{"compound": "CaSc2Pd4Ge4", "space_group": "Immm", "method": "r²SCAN", "elastic constant C11 [GPa]": 184, "elastic constant C12 [GPa]": 78.5, "elastic constant C13 [GPa]": 85.9, "elastic constant C22 [GPa]": 231, "elastic constant C23 [GPa]": 64.8, "elastic constant C33 [GPa]": 224}
{"compound": "ScMg2Pd2Zn", "space_group": "Pmc21", "method": "r²SCAN", "occupation n_3d per Sc atom": 1.8, "DOS-weighted average of E − EF over occupied Sc 3d states [eV]": -2.16, "occupation n_4d per Pd atom": 9.6, "DOS-weighted average of E − EF over occupied Pd 4d states [eV]": -3.53, "occupation n_3d per Zn atom": 10, "DOS-weighted average of E − EF over occupied Zn 3d states [eV]": -7.36}